{"formula": "ScInO3", "sg": "R-3", "case": "Mg on In's site, in the growth that favours it most", "xc": "r²SCAN with HSE06 band edges", "remark": "further charges may be stable", "formation energy E_f of the defect with charge +1 for a Fermi level at the top of the valence band [eV]": 2.73, "formation energy E_f of the defect with charge 0 for a Fermi level at the top of the valence band [eV]": 1.76, "formation energy E_f of the defect with charge -1 for a Fermi level at the top of the valence band [eV]": 2.80}
{"formula": "sillimanite (Al2SiO5)", "sg": "Pnma", "case": "Al on Si's site", "xc": "r²SCAN with HSE06 band edges", "number of unpaired electrons (q = 0)": 1, "number of unpaired electrons (q = -1)": 0.00}
{"formula": "orthorhombic-I ZrO2", "case": "aluminum on the zirconium site, under the most favorable growth conditions for the defect", "xc": "r²SCAN with HSE06 band edges", "formation energy E_f of the defect with charge +2 for a Fermi level at the top of the valence band [eV]": 0.39, "formation energy E_f of the defect with charge +1 for a Fermi level at the top of the valence band [eV]": 1.42, "formation energy E_f of the defect with charge 0 for a Fermi level at the top of the valence band [eV]": 3.13, "formation energy E_f of the defect with charge -1 for a Fermi level at the top of the valence band [eV]": 4.23}
{"formula": "La3CuGeS7", "sg": "No. 173", "case": "neutral lanthanum vacancy defect, La-rich regime", "xc": "r²SCAN", "formation enthalpy [eV]": 9.43}
{"formula": "2H-MoS2", "sg": "No. 194", "case": "chlorine on the sulfur site neighboring tungsten on the molybdenum site", "xc": "HSE", "association energy for Fermi level at the valence band maximum (> 0 is attractive) [eV]": -0.05, "association energy for Fermi level in the middle of the gap (> 0 is attractive) [eV]": -0.05, "association energy for Fermi level at the conduction band minimum (> 0 is attractive) [eV]": -0.07, "association energy for neutral defects (> 0 is attractive) [eV]": -0.07}
{"formula": "Zr3O3N2", "sg": "No. 8", "case": "zirconium vacancy defect, 2a site (0, 0, 0), most favorable growth conditions for the defect", "xc": "r²SCAN with HSE06 band edges", "E_form (E_F at midgap) [eV]": 6.78}
{"formula": "β-B2O3", "sg": "Cmc21", "case": "O vacancy, site 4a at 0 0.25 0.93", "xc": "r²SCAN with HSE06 band edges", "remark": "further charges may be stable", "ZPL energy for hole capture by the -1 charge state [eV]": 7.03, "relaxation energy E_rel (hole capture, initial charge -1) [eV]": 2.42, "⟨ħω⟩ (h⁺ capture, initial q = -1) [meV]": 96, "HR factor S, lower limit (h⁺ capture, charge state -1)": 25.2, "classical energy barrier for hole capture by multiphonon emission at charge -1 [eV]": 2.20, "E_em (radiative h⁺ capture, initial charge -1) [eV]": 4.61}
{"formula": "IrF3", "sg": "No. 167", "case": "iridium vacancy defect, under the most favorable growth conditions for the defect", "xc": "r²SCAN with HSE06 band edges", "formation energy E_f of the defect with charge -3 for a Fermi level at the top of the valence band [eV]": 6.93}
{"formula": "Sr6Si2O", "sg": "No. 14", "case": "(10-1) surface plane, outermost layer Sr, subsurface Sr and Sr, from the bulk band edges", "xc": "HSE", "ionization potential [eV]": 2.15}
{"formula": "C12H12CdO6", "sg": "No. 20", "case": "(011) surface plane, outermost layer H, subsurface HO", "xc": "r²SCAN+rVV10", "surface energy γ [J/m²]": 0.46}
{"formula": "Ca2AuSb", "sg": "No. 225", "case": "small electron polaron", "xc": "r²SCAN+rVV10", "remark": "no self-trapped carrier was found", "self-trapping energy [eV]": 0.00}
{"formula": "C14H13N5O5", "sg": "No. 2", "case": "oxygen vacancy defect, 2i site at (0.38, 0.73, 0.93)", "xc": "r²SCAN+rVV10 with HSE06 band edges", "remark": "Its formation energy is below zero at every Fermi level, so either the crystal takes up this defect in bulk, or a competing phase that would limit it isn't listed", "(+1/0) level relative to the valence band maximum [eV]": 0.21, "(+1/0) level's depth below the conduction band minimum [eV]": 2.36}
{"formula": "Rb2In3", "sg": "No. 139", "case": "(110) surface plane, outermost layer In, subsurface RbIn, from the bulk band edges", "xc": "r²SCAN", "ionization potential [eV]": 3.24}
{"formula": "LaPd2In", "sg": "No. 194", "case": "(10-12) surface plane, outermost layer Pd, subsurface LaPd", "xc": "r²SCAN", "surface energy γ [J/m²]": 1.04}
{"formula": "NiMnO2F2", "sg": "No. 13", "case": "(110) surface plane, outermost layer F, subsurface O, from the bulk band edges", "xc": "r²SCAN+U", "ionization potential [eV]": 7.61}
{"formula": "Nb7Ru6B8", "sg": "No. 175", "case": "(11-20) surface plane, outermost layer Nb, subsurface NbB", "xc": "r²SCAN", "outward relaxation of surface Nb atoms relative to the slab center [Å]": -0.12}
{"formula": "CaCTeO5", "sg": "No. 61", "case": "neutral oxygen vacancy defect, O-rich chemical potential, lattice site 8c, frac. coords. [0.16, 0.5, 0.42]", "xc": "r²SCAN", "formation enthalpy [eV]": 3.06}
{"formula": "InGaN2", "sg": "I-42d", "case": "Fe on Ga's site", "xc": "r²SCAN with HSE06 band edges", "number of unpaired electrons (q = +3)": 2, "number of unpaired electrons (q = +2)": 3, "number of unpaired electrons (q = +1)": 4, "number of unpaired electrons (q = 0)": 5}
{"formula": "double perovskite Mn2CrSbO6", "case": "(101) surface plane, outermost layer O, subsurface O, O and Mn2CrSb", "xc": "r²SCAN+U", "Mn magnetic moment (topmost sites, within atomic spheres) [μB]": 3.19, "Cr magnetic moment (topmost sites, within atomic spheres) [μB]": 2.28}
{"formula": "CaPdIn", "sg": "Pnma", "case": "(001) surface, ending in Ca over Pd", "xc": "r²SCAN", "outward relaxation of surface Ca atoms relative to the slab center [Å]": -0.07}
{"formula": "chalcopyrite BeSiAs2", "case": "arsenic vacancy defect", "xc": "HSE", "(+1/0) level relative to the valence band maximum [eV]": 0.68, "(+1/0) level's depth below the conduction band minimum [eV]": 0.97, "(0/-1) level relative to the valence band maximum [eV]": 1.30, "(0/-1) level's depth below the conduction band minimum [eV]": 0.36}
{"formula": "InSiTe", "sg": "No. 166", "case": "bromine on the tellurium site", "xc": "DD-RSH-CAM", "(+1/0) level relative to the valence band maximum [eV]": 0.90, "(+1/0) level's depth below the conduction band minimum [eV]": 0.02}
{"formula": "CaMg2Bi2", "sg": "No. 164", "case": "native magnesium interstitial", "xc": "r²SCAN+rVV10 with HSE06 band edges", "remark": "further charges may be stable", "(+2/+1) level relative to the valence band maximum [eV]": 0.45, "(+2/+1) level's depth below the conduction band minimum [eV]": 0.67, "(+1/0) level relative to the valence band maximum [eV]": 0.72, "(+1/0) level's depth below the conduction band minimum [eV]": 0.39}
{"formula": "Li2Ca3N6", "sg": "Pmma", "case": "(131) surface, ending in half a plane of Li over 2 Ca", "xc": "r²SCAN", "average surface energy [J/m²]": 0.92, "average isotropic surface stress (positive = tensile) [N/m]": 0.3}